1. gaseous NiF(iPr-amd), name: (N,N'-diisopropylacetamidinato)fluoronickel: ωB97M-V//ωB97X-D3(BJ) N 2p component of the MO emptied upon vertical ionization 66 %, Ni 3d component of the MO emptied upon vertical ionization 20 %, C 2p component of the MO emptied upon vertical ionization 6 %, root-mean-square orbital radius r_rms of the electron removed by vertical ionization 1.8 angstrom